Task: estimate the DFT (r2SCAN) result for an In atom (bonded to 5 O; 2.82 Å from the defect) at interstitial H (charge -1; as a hydroxyl; nearest metals Ga at 2.4 Å, In at 2.5 Å, Zn at 2.5 Å, In at 2.8 Å and In at 2.8 Å) in non-crystalline InGaZnO4 formed by cooling at 270 kelvin per picosecond (remark: such values missed their lab check, which had only other elements; a learned potential made the glass; metals trap two of the electrons, and in HSE06 such forms are almost never as stable as charge +1; includes a lasting rearrangement of the glass).
Answer: indium-115 quadrupolar coupling C_Q 247 MHz and η (EFG) 0.86